First-principles data

PBEsol predicts that trigonal AsIn6NP4 [P3m1, No. 156] (remark: without LO-TO splitting) has a highest phonon wavenumber at q = 0 (without LO–TO splitting) of 486 cm^-1.